{"compound": "amorphous InGaZnO4 with 6.9×10¹⁴ OH/cm²", "system": "reaction O-H* + Ru(EtCp)2 → O-Ru(EtCp)* + EtCpH (Ru(EtCp)2 = bis(ethylcyclopentadienyl)ruthenium) at a full inhibitor layer of (dimethylamino)trimethylsilane (bound by SiMe3(NMe2) + H* → SiC3H9* + C2H7N; 3.4 per nm²), 1.16 nm² periodic slab, gas held at 10 Pa", "method": "transition-state theory on r²SCAN+rVV10", "remark": "not checked against measurements; crowded by its periodic images; from a constrained structure, not a true saddle; one patch of a glass that a learned potential made; the slab has a lower form; with estimated vibrations", "activation energy for reaction out of the adsorbed state from the Arrhenius equation at 250 °C [eV]": 5.07, "log10(A / s⁻¹) for the reaction from the adsorbed state at 250 °C": 12.7, "log10 of the first-order rate constant for reaction of the adsorbed species, in s⁻¹, at 250 °C": -36.2}